## LaSc3Al4 [Pmma]
DFT-r2SCAN results
mean La Bader volume: 24.4 Å³
mean Sc Bader volume: 13.3 Å³
mean Al Bader volume: 26.7 Å³